{"compound": "CsTi2V3O12", "space_group": "R-3c", "method": "r²SCAN+U", "crystal density [g/cm3]": 3.44, "formation energy with respect to competing phases [meV atom⁻¹]": -4}
{"compound": "tetragonal GaMg2AgS4", "space_group": "I-42m, #121", "method": "DFT (r2SCAN)", "crystal density [g/cm3]": 3.33, "formation energy with respect to competing phases [meV atom⁻¹]": 12, "E_coh [eV/atom]": 3.76}
{"compound": "tetragonal AlZn2AgSe4", "space_group": "I-42m, #121", "method": "DFT (r2SCAN)", "crystal density [g/cm3]": 5.11, "E_coh [eV/atom]": 3.22}
{"compound": "trigonal Tc16Zr4MgSc3", "space_group": "P3m1, #156", "method": "DFT (r2SCAN)", "crystal density [g/cm3]": 8.61, "formation energy with respect to competing phases [meV atom⁻¹]": 6, "E_coh [eV/atom]": 6.00, "density of states at the Fermi level [per eV per atom]": 1.03}
{"compound": "tetragonal Cu4Ge9O20", "space_group": "I41/a, #88", "method": "r²SCAN+U", "crystal density [g/cm3]": 5.25, "formation energy with respect to competing phases [meV atom⁻¹]": 107}
{"compound": "monoclinic Ta2Hf2O9", "space_group": "P2/m, #10", "method": "DFT (r2SCAN)", "crystal density [g/cm3]": 7.91, "formation energy with respect to competing phases [meV atom⁻¹]": 24, "E_coh [eV/atom]": 7.56}
{"compound": "tetragonal PbNb7Zr2", "space_group": "P4/mmm, #123", "method": "DFT (r2SCAN)", "crystal density [g/cm3]": 8.83, "formation energy with respect to competing phases [meV atom⁻¹]": 75, "E_coh [eV/atom]": 5.93, "density of states at the Fermi level [per eV per atom]": 1.08}
{"compound": "tetragonal NbTaGeSi3", "space_group": "P4mm, #99", "method": "DFT (r2SCAN)", "crystal density [g/cm3]": 7.96, "formation energy with respect to competing phases [meV atom⁻¹]": 121, "E_coh [eV/atom]": 5.72, "density of states at the Fermi level [per eV per atom]": 0.27}